Relaxed structures from a DFT study of a Ga vacancy near the interface of SiO2 on GaN(1-100)

They can include metastable forms and reference structures, such as a clean host or a free molecule. Learned potentials proposed many of the starting structures, and made any amorphous part.

A periodic cell (Ga159H8N160O140Si70, charge +3), relaxed in HSE06:
537
Lattice="12.7344 10.3688 0 -12.7344 10.3688 0 -0.7418 0.9081 25.2844" pbc="T T T"
N -1.851 4.682 0.41
N -1.827 15.063 0.413
Ga -1.835 2.709 0.58
N 1.403 4.742 0.641
N 4.602 4.817 0.601
Ga -1.803 7.937 0.647
Ga 1.398 8.049 0.597
N 10.855 9.881 0.641
N -11.266 10.026 0.595
N 1.469 10.027 0.611
Ga -1.818 13.093 0.589
N 4.577 15.198 0.634
Ga -1.792 18.294 0.639
Ga 1.402 18.401 0.592
Ga 1.413 2.779 0.662
N -5.015 4.604 0.702
Ga -4.994 8.016 0.689
Ga 7.759 8.013 0.669
N -1.869 9.882 0.654
Ga 1.41 13.16 0.685
N -5.003 14.97 0.676
N 1.404 15.109 0.67
Ga -8.176 8.047 0.797
Ga 4.563 8.057 0.785
N -8.101 10.001 0.821
N 4.623 10.006 0.834
Ga -8.12 13.228 0.78
Ga 4.595 13.245 0.803
N -5.026 9.982 0.903
N 7.701 9.979 0.904
Ga -4.99 13.06 0.924
Ga 7.731 13.06 0.934
Ga -0.277 5.425 1.367
Ga -0.212 0.224 1.465
Ga -3.402 5.358 1.536
Ga 3.017 5.475 1.5
Ga -0.207 10.61 1.49
Ga -3.383 15.722 1.526
Ga -0.245 15.785 1.461
N -0.218 2.181 1.561
Ga -6.563 5.422 1.642
Ga 6.198 5.412 1.62
N -3.383 7.304 1.63
N -0.174 7.363 1.601
N -0.213 12.552 1.583
Ga 2.973 15.841 1.589
N -3.385 17.675 1.619
N -0.177 17.738 1.586
N -6.566 7.363 1.686
N 2.924 7.408 1.679
N 6.17 7.361 1.657
Ga -9.736 10.637 1.665
Ga -3.381 10.581 1.715
Ga 9.351 10.571 1.71
Ga 2.989 10.653 1.684
N -3.32 12.521 1.721
N 9.407 12.518 1.725
N -9.746 12.593 1.665
N 2.986 12.596 1.694
N 2.926 17.782 1.672
Ga -6.576 10.63 1.826
Ga 6.154 10.634 1.827
N -6.609 12.568 1.822
N 6.117 12.569 1.837
N -0.244 4.774 3.319
Ga -0.24 2.799 3.384
N -3.375 4.772 3.427
N 3.002 4.796 3.39
Ga -0.233 8.03 3.413
N -0.196 9.967 3.39
Ga -0.213 13.189 3.417
N -3.372 15.145 3.408
N -0.215 15.152 3.351
N 2.975 15.175 3.439
Ga -0.2 18.361 3.411
N -0.213 20.338 3.361
Ga -3.368 2.816 3.511
Ga 3.002 2.831 3.474
Ga -9.78 8.012 3.491
Ga -6.57 7.997 3.515
Ga -3.394 7.977 3.454
Ga 2.974 8.044 3.486
Ga 6.206 7.992 3.465
Ga 9.364 7.961 3.45
N -3.373 9.929 3.525
N 9.354 9.925 3.522
N -9.755 9.976 3.485
N 2.969 9.977 3.507
Ga -3.356 13.193 3.511
Ga 2.966 13.221 3.506
N -6.562 15.175 3.453
N 6.158 15.167 3.493
N -6.574 9.944 3.604
N 6.15 9.939 3.612
Ga -6.572 13.226 3.59
Ga 6.153 13.221 3.603
Ga 1.372 5.53 3.909
N 1.36 2.217 4.348
Ga -1.794 5.436 4.332
Ga -11.377 10.562 4.314
Ga -1.779 15.78 4.341
Ga 1.358 15.8 4.34
N -1.767 2.184 4.41
Ga -4.969 5.424 4.382
Ga 4.581 5.41 4.431
N 1.37 7.339 4.428
N -8.186 7.384 4.424
N -4.965 7.365 4.425
N -1.774 7.372 4.398
N 4.552 7.377 4.4
N 7.771 7.365 4.419
Ga -8.179 10.614 4.444
Ga -4.958 10.603 4.447
Ga -1.772 10.607 4.378
Ga 1.361 10.6 4.388
Ga 4.544 10.633 4.44
Ga 7.776 10.593 4.447
Ga 10.961 10.582 4.37
N -8.192 12.559 4.438
N -4.952 12.56 4.443
N -1.765 12.554 4.412
N 1.364 12.551 4.398
Ga -4.955 15.776 4.38
Ga 4.551 15.807 4.398
N -1.77 17.737 4.388
N 1.362 17.763 4.417
N 4.542 12.569 4.466
N 7.779 12.553 4.451
Ga 4.843 8.09 6.102
Ga 1.374 2.39 6.207
Ga -1.807 2.814 6.227
N -4.979 4.782 6.228
N -1.776 4.783 6.201
N 4.657 4.775 6.176
Ga -1.83 8.047 6.22
N 1.392 9.868 6.24
N -11.362 10.034 6.209
N -1.775 9.974 6.227
N 10.944 9.967 6.22
Ga -1.78 13.202 6.237
Ga 1.371 13.207 6.226
Ga -8.143 13.277 6.236
N -4.931 15.166 6.228
N -1.772 15.159 6.2
N 1.375 15.162 6.195
N 4.558 15.164 6.242
Ga -1.766 18.37 6.227
Ga 1.38 18.396 6.248
Ga 1.316 7.922 6.264
Ga -8.177 8.014 6.26
Ga -4.987 8.021 6.256
Ga 7.819 8.007 6.253
N 4.55 9.948 6.279
N -8.169 9.966 6.263
N -4.963 9.966 6.274
N 7.76 9.962 6.277
Ga -4.958 13.214 6.264
Ga 4.549 13.213 6.28
Ga 7.763 13.197 6.269
N -9.755 12.575 7.128
Ga -6.581 15.767 7.11
Ga 2.953 15.813 7.141
N -0.225 2.208 7.17
Ga -3.44 5.431 7.169
N -6.583 7.382 7.173
N -3.376 7.374 7.166
N -0.252 7.392 7.242
N 6.178 7.379 7.187
Ga -9.734 10.572 7.175
Ga -6.569 10.623 7.158
Ga -3.371 10.626 7.163
Ga -0.198 10.596 7.17
Ga 2.946 10.585 7.184
Ga 6.172 10.628 7.183
Ga 9.36 10.607 7.166
N -0.199 12.545 7.158
N 2.954 12.533 7.155
N -6.562 12.568 7.158
N -3.366 12.573 7.182
N 6.162 12.57 7.17
N 9.361 12.571 7.188
Ga -3.356 15.787 7.153
Ga -0.203 15.805 7.15
Ga 6.153 15.801 7.158
N -3.345 17.747 7.168
N -0.185 17.771 7.207
N 2.957 17.774 7.201
Ga -0.238 20.924 7.182
Ga -0.528 5.545 7.372
N 2.621 6.934 7.585
N 2.473 5.682 7.682
N 2.879 5.033 8.835
Ga -9.796 13.268 8.905
Ga -0.24 2.828 9.015
N -3.39 4.795 9.005
Ga -6.6 8.035 9.012
Ga -3.381 8.036 9.003
Ga 6.168 8.051 9.025
N 2.951 9.934 9.005
N -9.779 9.986 8.994
N -6.598 9.989 8.982
N -3.381 9.985 8.992
N -0.207 9.986 9.008
N 6.147 9.988 8.992
N 9.354 9.984 8.995
Ga -6.569 13.234 8.974
Ga -3.391 13.218 9.021
Ga -0.222 13.21 8.986
Ga 2.959 13.212 8.976
Ga 6.16 13.217 9.005
Ga 9.333 13.207 9.035
N -6.572 15.192 8.977
N -3.377 15.167 8.997
N -0.218 15.169 8.989
N 2.954 15.169 8.968
N 6.166 15.168 8.994
Ga -3.352 18.393 9.001
N -0.204 20.353 9.008
N -0.256 4.798 9.057
Ga -0.207 8.072 9.132
Ga -0.174 18.389 9.073
Ga 2.957 18.399 9.067
Ga 2.953 8.034 9.264
N 1.384 2.237 9.845
N -8.209 12.629 9.825
Ga 4.605 5.523 9.863
N -4.978 7.373 9.866
N 7.771 7.377 9.867
Ga -11.346 10.604 9.943
Ga -8.189 10.633 9.902
Ga -5.003 10.644 9.875
Ga -1.802 10.635 9.929
Ga 4.556 10.605 9.931
Ga 7.743 10.638 9.895
Ga 10.937 10.613 9.933
N -5.003 12.6 9.94
N -1.802 12.586 9.944
N 1.373 12.552 9.869
N 4.561 12.558 9.873
Ga -4.959 15.79 9.93
Ga 1.37 15.832 9.913
Ga 4.552 15.82 9.882
N -1.807 2.212 9.955
Ga -4.99 5.421 9.954
Ga -1.881 5.43 10.04
Ga 1.26 5.529 10.023
N -8.186 7.402 9.979
N -1.8 7.377 9.979
N 4.589 7.44 10.032
Ga 1.374 10.599 9.97
N 7.738 12.593 9.96
Ga -1.801 15.79 9.958
N -1.775 17.749 9.959
N 1.404 17.781 10.08
N 1.349 7.435 10.175
N 4.526 4.832 11.633
Ga 1.377 2.873 11.659
Ga 7.777 8.046 11.663
Ga -4.969 8.054 11.657
N -8.205 9.987 11.71
N -5.015 9.998 11.668
N -1.789 9.97 11.737
N 4.528 9.982 11.747
N 7.718 9.99 11.683
N 10.945 9.964 11.736
Ga -8.192 13.24 11.652
Ga 4.55 13.229 11.68
Ga 1.374 13.256 11.651
N 1.359 15.215 11.717
N 4.557 15.184 11.678
Ga -1.801 2.85 11.811
N -4.953 4.791 11.805
N 1.355 4.836 11.754
Ga -8.165 8.046 11.848
Ga -1.791 8.028 11.817
N -11.35 9.956 11.754
N 1.382 9.954 11.789
Ga -5.024 13.22 11.805
Ga -1.795 13.238 11.788
Ga 7.707 13.217 11.833
N -4.954 15.162 11.785
N -1.831 15.182 11.806
Ga -1.775 18.38 11.791
N -1.842 4.802 11.851
Ga 4.592 8.06 11.918
Ga 1.414 18.397 12.027
Ga 1.397 8.053 12.136
N -9.781 12.609 12.514
N 2.948 12.615 12.528
N -0.162 2.157 12.617
N 6.257 7.34 12.627
N -6.492 7.351 12.605
Ga -3.42 10.605 12.601
Ga 9.322 10.588 12.612
N -3.404 12.536 12.635
N -0.167 12.536 12.617
Ga -6.593 15.759 12.634
Ga 2.99 5.433 12.683
N -3.427 7.438 12.668
Ga -9.77 10.627 12.72
Ga -6.604 10.565 12.658
Ga -0.214 10.576 12.721
Ga 2.961 10.647 12.748
Ga 6.139 10.565 12.69
N -6.655 12.53 12.694
N 6.088 12.524 12.731
N 9.33 12.523 12.654
Ga 2.98 15.799 12.657
Ga 6.134 15.765 12.662
N -3.415 17.802 12.656
Ga -0.203 20.921 12.704
Ga -0.234 5.381 12.812
Ga -3.397 15.821 12.819
Ga -0.215 15.753 12.757
Ga -3.421 5.459 12.854
N -0.262 7.33 12.95
N -0.239 17.706 12.908
N 3.098 7.385 13.133
N 3.095 17.758 13.096
H -3.383 12.811 13.618
H 9.355 12.791 13.638
O -6.795 14.789 14.145
O 2.886 4.445 14.158
O 6.092 9.534 14.191
O -6.657 9.553 14.171
O -3.592 9.797 14.191
O 9.154 9.779 14.199
H -9.841 10.284 14.198
H 2.892 10.283 14.222
Si -9.833 13.229 14.167
Si 2.891 13.254 14.173
O 2.882 14.836 14.153
O 5.989 14.791 14.181
Si 0.043 2.753 14.264
O -0.176 4.333 14.28
Si -6.378 7.985 14.256
Si 6.381 7.967 14.281
Si -3.538 8.207 14.276
O -0.225 9.619 14.277
Si 0.034 13.15 14.256
Si -6.981 13.216 14.312
Si 5.754 13.224 14.343
O -0.191 14.727 14.253
Si -3.514 18.556 14.27
O -0.214 19.989 14.267
Si -0.577 18.454 14.525
O -3.28 5.05 14.612
Si -0.608 8.095 14.559
O -3.297 15.411 14.587
O 1.517 2.289 14.776
O -8.454 12.713 14.807
O 1.505 12.686 14.781
O 4.269 12.74 14.821
O -7.536 7.084 14.927
Si 3.641 7.49 14.928
O -4.926 7.624 14.895
O 7.836 7.606 14.905
Si 3.625 17.865 14.894
O -2.122 18.133 14.934
O 5.214 7.078 14.955
O -2.154 7.787 14.963
O -1.085 12.304 15.047
O -1.084 1.916 15.05
O -6.037 12.548 15.396
O 6.667 12.536 15.442
O -9.043 8.928 15.682
O 3.702 8.926 15.702
O 0.14 7.389 15.786
O 2.842 16.828 15.839
O 0.166 17.762 15.763
O 2.844 6.454 15.859
Si -3.383 4.712 16.184
Si -3.391 15.088 16.163
O -4.844 4.143 16.528
O -4.853 14.523 16.517
Si -1.378 2.284 16.598
O -2.363 3.529 16.583
Si -1.384 12.668 16.592
O -2.376 13.906 16.576
Si -5.475 13.082 16.815
Si 7.264 13.076 16.841
O -4.505 11.859 17.146
O 8.241 11.854 17.144
O -3.12 16.25 17.244
O 0.023 2.71 17.258
O -3.11 5.872 17.267
Si -8.838 9.17 17.293
Si 3.897 9.172 17.314
O 0.011 13.1 17.262
Si 0.092 7.594 17.41
O -1.977 11.4 17.386
O 10.764 11.391 17.399
Si 0.097 17.961 17.387
Si 2.779 6.418 17.495
Si 2.783 16.787 17.474
O 0.403 9.168 17.594
O -9.942 10.298 17.65
O 0.401 19.536 17.586
O 2.793 10.302 17.662
O 1.24 6.589 17.949
O 1.244 16.958 17.933
O -9.105 7.711 17.956
O 3.621 7.714 17.975
O -7.45 9.631 18.008
O 5.284 9.628 18.028
O -6.475 13.32 18.038
O 6.292 13.32 18.084
O 3.419 15.468 18.145
O 3.419 5.099 18.159
O -1.258 7.302 18.217
Si -3.384 11.443 18.187
Si 9.354 11.44 18.195
O -1.256 17.663 18.188
Si -11.293 9.992 18.488
Si 1.438 10.003 18.494
Si -2.618 6.545 18.644
Si -2.618 16.914 18.623
Si 0.43 2.505 18.807
O -3.705 10.016 18.785
O 9.019 10.02 18.796
Si 0.425 12.889 18.807
O 1.635 3.476 19.105
O -11.916 11.34 19.069
O 0.808 11.351 19.061
O 1.638 13.849 19.106
O -3.799 17.881 19.14
O -3.801 7.51 19.155
Si 3.098 4.022 19.336
O -3.316 12.588 19.327
O 9.417 12.593 19.328
Si 3.099 14.403 19.333
O -8.595 13.173 19.38
O 4.144 13.186 19.387
Si -7.009 12.934 19.503
Si 5.725 12.93 19.535
Si -7.104 9.86 19.603
Si 5.63 9.85 19.624
O 1.835 9.031 19.696
O 1.845 19.381 19.68
O -0.788 2.936 19.753
Si -4.183 8.908 19.838
Si 8.551 8.9 19.841
O -6.69 11.4 19.835
O -0.789 13.312 19.76
O -2.299 5.601 19.943
O 6.029 11.392 19.864
O -2.298 15.973 19.926
O -5.794 8.997 20.051
O 6.941 8.988 20.063
Si -2.135 2.385 20.423
Si -2.138 12.76 20.426
O -8.418 9.576 20.526
O 4.315 9.556 20.547
O -6.348 13.808 20.705
O 3.131 4.672 20.805
Si -9.809 8.784 20.836
Si 2.916 8.777 20.843
O 6.376 13.788 20.752
O 3.127 15.06 20.799
O 3.298 7.23 20.903
O 3.327 17.614 20.921
O -1.83 11.289 20.983
O 10.904 11.277 20.964
O -4.569 5.318 21.164
O 5.482 5.837 21.21
O -3.309 9.111 21.207
O 9.427 9.098 21.207
O -4.565 15.706 21.154
O 5.483 16.195 21.238
Si -2.971 5.065 21.319
Si -2.966 15.447 21.311
O -2.641 3.487 21.483
Si 3.884 5.887 21.503
O -2.652 13.866 21.477
Si -6.042 15.166 21.515
Si 6.689 15.155 21.543
Si 3.884 16.26 21.522
O -0.676 8.978 21.782
Si -2.017 9.909 21.79
O -0.674 19.344 21.775
Si -2.016 20.271 21.783
O -10.667 9.15 22.146
O 2.065 9.135 22.162
O -2.395 5.747 22.712
O -2.378 16.122 22.702
Si 0.583 9.275 22.791
Si 0.586 19.645 22.78
O 3.503 5.79 23.089
O -12.421 10.861 23.115
O 0.314 10.858 23.131
O -6.035 15.051 23.145
O 3.492 16.155 23.105
O 6.711 15.052 23.173
O -2.203 10.392 23.321
O 10.526 10.405 23.305
O -4.508 11.034 23.836
O 8.213 11.035 23.829
O -10.099 11.244 23.849
O -7.293 11.055 23.89
O 5.428 11.061 23.899
O 2.632 11.249 23.858
O -4.447 16.974 23.947
O -4.464 6.623 23.967
Si -2.863 6.455 24.09
O 5.652 6.831 24.131
Si -2.842 16.823 24.089
O 0.556 18.789 24.149
O -7.103 6.821 24.155
O 0.551 8.417 24.162
Si -11.632 11.644 24.246
Si -5.819 16.219 24.227
Si -5.833 5.857 24.25
Si 4.064 6.615 24.338
Si -2.974 11.391 24.283
Si 9.748 11.389 24.273
Si 1.1 11.65 24.26
O -2.639 2.582 24.363
O 0.792 2.837 24.355
O -2.259 7.888 24.402
H 7.061 8.735 24.441
O -2.62 12.949 24.375
O 0.795 13.209 24.378
Si 4.039 16.982 24.362
O -2.274 18.275 24.375
O -9.262 8.087 24.528
O 3.468 8.075 24.532
H -5.677 8.726 24.462
Si -5.863 11.531 24.538
Si 6.863 11.532 24.541
Si -8.693 11.653 24.488
Si 4.034 11.666 24.501
O -8.651 13.245 24.53
O 4.079 13.256 24.555
O -5.776 13.103 24.651
O 6.952 13.102 24.663
H 0.695 5.971 24.953
H 0.695 16.35 24.988
